Task: estimate the transition-state theory on HSE06-D3(BJ)//r2SCAN+rVV10 result for MoO2Cl2 adsorbed on a full inhibitor layer of butylamine (bound by BuNH2 → C4H11N*; 1.7 per nm²) on amorphous Si3N4 with 4.3 NH2 and 4.3 NH per nm² (1.16 nm² cell, gas at 10 Pa) (remark: not checked against measurements; one patch of a glass that a learned potential made; the slab has a lower form; with estimated vibrations).
Answer: log10 of the equilibrium fractional coverage by the intact molecule, ignoring reactions (400 °C) 0.0

Q: What does r2SCAN + Boltzmann transport give for bcc Mo(211) with one adsorbed Mo atom per cell (A = 146 Å² per surface cell) (remark: this method missed its lab check)?
A: The diffuseness 1 - p of electron scattering (share of drift momentum lost, 0 if specular) is 0.611, the added resistivity times thickness per surface of a thick film (averaged over current directions) is 7.01 μΩ cm nm, the added resistivity times thickness per surface of a thick film (current along [1-1-1]) is 6.27 μΩ cm nm, the added resistivity times thickness per surface of a thick film (current along [01-1]) is 7.75 μΩ cm nm, the diffuse-scattering cross-section per defect is 33.3 Å² and the rise in resistivity times thickness over the clean surface's, scaled to one defect per nm² is 3.82 μΩ cm nm.

Q: What does PBE0-D3(BJ)//ωB97X-D3(BJ) give for the gas-phase dissociative electron attachment e⁻ + NbO(OMe)2 → NbO(OMe)⁻ + OCH3 (remark: not checked against measurements; a ground state's spin is unsure)?
A: The thermochemical threshold energy at 0 K is 3.61 eV.

Q: What does harmonic transition-state theory on RPBE//rev-vdW-DF2 give for the decomposition of adsorbed Al(N(CH3)2)I2 to adsorbed AlI2 and N(CH3)2 on aluminum-terminated Al3Ti(110)?
A: The log10 of the forward rate constant in s⁻¹ (200 °C) is 5.8, the log10 of the forward rate constant in s⁻¹ (300 °C) is 7.2, the log10 of the forward rate constant in s⁻¹ (400 °C) is 8.1, the log10 of the backward rate constant in s⁻¹ (300 °C, per site at unit coverages) is 6.9 and the log10 of the reaction probability per collision from the gas (300 °C) is -0.4.

Task: estimate the rev-vdW-DF2//r2SCAN+rVV10 result for the reaction N-H* + Ge2H6 → N-GeH2(GeH3)* + H2 on amorphous Si2N2O (1.7 NH2/nm², 3.4 OH/nm², 3.4 NH/nm²) (1.18 nm² surface unit cell) (remark: r2SCAN+rVV10 missed its lab check on barriers; its edge-sharing tetrahedra may be unusually reactive; one patch of a glass that a learned potential made; the slab has a lower form).
Answer: activation barrier (from the adsorbed state) 1.70 eV and transition-state energy (relative to the separated reactants) 1.29 eV

Q: What does B2GP-PLYP-D3(BJ)//ωB97X-D3(BJ) give for the gas-phase dissociative ionization e⁻ + Mo(EtCp)(CO)2(NO) → Mo(EtCp)(CO)(NO) + CO⁺ + 2 e⁻ (remark: not checked against measurements)?
A: The thermochemical threshold energy at 0 K is 16.31 eV.

Task: estimate the PBEsol ΔSCF on r2SCAN+rVV10 geometries result for an O atom (in C5MoO5; bonded to C; O-C 1.14 Å; one of 2 alike) of the adsorbed product of the step Mo(CO)6 → Mo(CO)5* + CO on hydroxylated monoclinic HfO2(-111), with 2.3 terminal OH and 2.3 bridging OH per nm² (coverage 0.76 per nm²) (remark: its lab check passed, but had no case like this; the product may have lower forms).
Answer: core-level O 1s binding energy (from the vacuum level of the adsorbate-free surface, calibrated to one measured line) 538.59 eV and core-level O 1s binding-energy shift (relative to the substrate's own line) 3.24 eV

Q: What does r2SCAN + T-matrix and Boltzmann transport give for hydrogen at the arsenic position in As1 Ga1 (BTE-RTA, T = 300 K, n_def = 1 × 10^20 cm^-3, charge q = -2, H relaxed into a vacancy–H_i-like complex, phonon–electron scattering omitted) (remark: this method missed its lab check on dopants that give free carriers; the defect's scattering is probably a little low; may not be converged in the phonon mesh; rough, as an atom is too loosely held to be harmonic)?
A: The phonon frequency (below which 50% of the heat is carried) is 2.2 THz and the phonon mean free path (below which 50% of the heat is carried) is 21 nm.

Q: What does r2SCAN+rVV10//rev-vdW-DF2 give for W(110) with adsorbed WOF (remark: the same calculation in rev-vdW-DF2 missed its lab check)?
A: The adsorption energy (negative if bound) is -6.50 eV and the formation energy (against W(s), HF(g), H2O(g) and H2(g)) is -2.39 eV.

Task: estimate the rev-vdW-DF2//r2SCAN+rVV10 result for the reaction Hf(acac)* + F* + Sn(acac)2(g) → Hf(acac)2* + SnF(acac)(g) at a top Hf atom (originally bonded to 6 F) on (100) surface of HfF4 (surface unit cell of 1.52 nm²) (remark: not checked against measurements; a state may be metastable).
Answer: reaction energy of the ligand's uptake -0.19 eV

Task: estimate the PBEsol on r2SCAN geometries result for shear displacement of 1/2[1-10] across the (111) slip plane in Au1 Cu3 (Pm-3m, #221) (glide-plane interlayer distance 2.09 Å, compressed 3% perpendicular to the slip plane, enthalpy at that constant normal stress) (remark: not checked against measurements).
Answer: unstable stacking fault energy (relaxed only along the normal) 725 mJ/m² and fault energy after the whole slip (relaxed only along the normal) 168 mJ/m²

Q: What does PBEsol on HSE06 geometries give for a complex of fluorine at an interstitial site and the germanium vacancy in zinc blende Si0.5Ge0.5 (an ordered alloy, charge -2, spin 1/2, about Cs symmetry, nucleus: Ge with 4 Si at 2.40 to 2.43 Å, 4.13 Å from the atom with the most spin, mean of 2 alike)?
A: The net spin on the atom (in its Voronoi cell) is 0.022 electrons.

Q: What does HSE06+rVV10 on r2SCAN+rVV10 geometries give for one tin atom on free-standing monolayer 1H-MoSe2 with a vacancy of one molybdenum and three of its selenium neighbours (cut from the upper face) (remark: not checked against measurements; the top is a crossing of two electronic states; assumes that the spin changes freely; leaving the opening costs more)?
A: The barrier to pass through the sheet from where it lands (from above) is 0.25 eV and the barrier to pass through the sheet from where it lands (from below) is 0.38 eV.

Task: estimate the HSE06 hybrid DFT result for lanthanum at the yttrium position in YAG (Y3Al5O12) (Ia-3d, #230) (remark: this charge state isn't settled).
Answer: distance from the La atom to its nearest neighbour, O (charge +2) 2.37 Å, displacement of the La atom from the lattice site (charge +2) 0.25 Å, distance from the La atom to its nearest neighbour, O (charge +1) 2.37 Å, displacement of the La atom from the lattice site (charge +1) 0.01 Å, distance from the La atom to its nearest neighbour, O (charge -1) 2.41 Å and displacement of the La atom from the lattice site (charge -1) 0.07 Å

Task: estimate the LDA on r2SCAN+rVV10 geometries result for a shorted capacitor of polar (Pca21) Hf0.5Zr0.5O2 (001) between Ti-ended TiN(111) electrodes (8 cation planes thick, ordered alloy, rock-salt TiN strained to fit the film, abrupt single-domain model, polarization counted from cubic fluorite, polarized from bottom to top, with one O vacancy between cation planes 5 and 6 from the bottom, on a site that is fourfold in the bulk, one per 79 Å², neutral cell) (remark: not checked against measurements; the film became distorted at an interface).
Answer: vacancy formation energy (relative to O2 at 0 K, uncorrected) 6.51 eV

Q: What does optB88-vdW//r2SCAN+rVV10 give for the reaction O-H* + WCl5 → O-WCl4* + HCl on amorphous Al2O3 with 7.2 OH per 100 Å² of surface (1.11 nm² surface unit cell) (remark: r2SCAN+rVV10 missed its lab check on barriers; a lower path may exist; one patch of a glass that a learned potential made; the slab has a lower form)?
A: The transition-state energy (relative to the separated reactants) is -1.41 eV.

Q: What does r2SCAN+rVV10 + harmonic transition-state theory on rescaled r2SCAN geometries and vibrations give for migration of the chlorine interstitial in Al2 Pt1 (Fm-3m, #225) (remark: not checked against measurements; a lower, broken-up form of the interstitial isn't counted; an unconverged hop may be higher; the barrier differs much at the rougher settings that chose the path; most of the impurity would be trapped at vacancies, so a measured diffusivity would be lower)?
A: The log10 of the diffusivity in m²/s (100 °C) is -12.4, the log10 of the diffusivity in m²/s (400 °C) is -10.4, the log10 of the diffusivity in m²/s (800 °C) is -9.4, the activation energy of diffusion (Arrhenius slope at 400 °C) is 0.34 eV and the log10 of the diffusion prefactor D0 in m²/s (400 °C) is -7.9.

Q: What does HSE06 hybrid DFT give for selenium at the sulfur position in molybdenite (MoS2) (P63/mmc, #194)?
A: The only stable charge is 0.00 e.

Task: estimate the ωB97M-V//PBE0-D3(BJ) result for gaseous HfEt.
Answer: ground-state spin multiplicity 2

Task: estimate the ωB97M-V//ωB97X-D3(BJ) result for the gas-phase dissociation Mo(PhEt)(CO)2 → Mo(CO)2 + PhEt (PhEt: ethylbenzene) (remark: not checked against measurements; a ground state's spin is unsure).
Answer: bond dissociation energy at 0 K 3.08 eV

Task: estimate the HSE06 on r2SCAN geometries result for a Ga atom (bonded to 4 O; 3.07 Å from the defect) at an O vacancy (charge +2; the missing O was bonded to 3 Ga; nearest metals Ga at 2.1 Å, Ga at 2.1 Å, Ga at 2.3 Å, Ga at 2.7 Å and Ga at 3.1 Å) in amorphous form of Ga2O3 (remark: such values missed their lab check; a learned potential made the glass).
Answer: quadrupole coupling C_Q of ⁷¹Ga -20.3 MHz

Q: What does r2SCAN+rVV10 give for the band of the Si-H stretch of SiH bonded to three Si (2 modes per cell) at the reacting site before the step Si-H* + SiMe3Cl → Si-SiMe3* + HCl on H-passivated Si(100)-2×1 surface made up of H–Si–Si–H dimers (1.2 nm² supercell)?
A: The harmonic wavenumber (intensity-weighted mean) is 2156 cm-1, the anharmonic wavenumber (Morse estimate) is 2075 cm-1 and the harmonic wavenumber with D in place of H is 1551 cm-1.

Task: estimate the r2SCAN meta-GGA result for Cu_Al at the Σ3 (111)[1-10] STGB in CsCl-type RuAl (solute at the Al site with the most free volume, 1 atom per 0.62 nm²) (remark: not checked against measurements).
Answer: segregation energy from a substitutional site in bulk RuAl (negative if bound) -0.65 eV

Q: What does r2SCAN meta-GGA give for the nitrogen-on-oxygen substitutional defect in InGaZnO4 (amorphous, 270 K/ps cooling) (on a host O site, original nearest neighbours Ga (1.83 Å), Ga (1.99 Å), In (2.21 Å) and In (2.45 Å)) (remark: a learned potential made the glass; not checked against measurements, and a related check on crystals missed; a single hole may be bound too weakly; one site in one model; may include the glass's own relaxation)?
A: The effective correlation energy U is 0.02 eV.